Calculated properties

| formula | symmetry | system | theory | remark | result |
|---|---|---|---|---|---|
| intermetallic HfIrSn | F-43m, cubic | - | SCAN | - | formation energy per atom -0.90 eV/atom |
| TiNb3Pd8 | Immm | - | WC | doubtful: it includes the strain energy of another functional's geometry | formation energy referenced to the I4/mmm phases of NbPd2 and TiPd2 -7.129 meV atom⁻¹ |
| CdBe3S2Se2 | R3m, rhombohedral | - | DFT-HSE06 | - | calculated direct gap Eg,dir 2.190 eV; hole effective mass mh* harmonically averaged over directions 0.502 m₀ |
| SrZrO3 | C2/m | - | HISS | - | calculated direct gap Eg,dir 6.147 eV |
| MoW2SiC4 | P3m1, trigonal | - | DFT-PBEsol | - | cell volume per atom 12.0 Å³/atom |
| potassium sodium cadmium telluride KNaCdTe2 | I-4m2, tetragonal | - | vdW-DF3-opt1 | - | elastic stiffness coefficient c13 10.82 GPa; elastic stiffness coefficient c33 39.05 GPa; elastic stiffness coefficient c44 0.98 GPa; ν_VRH 0.386 |
| intermetallic Cu3Al | P63/mmc, hexagonal | - | DFT-PBEsol | without LO-TO splitting | maximum zone-center phonon frequency (no LO-TO splitting) 311 cm-1 |
| B2PAs | P-4m2, tetragonal | -3.6% [100] uniaxial strain | PET-MAD-S 1.6 (machine-learned potential) | - | cell volume per atom 12.3 Å³/atom |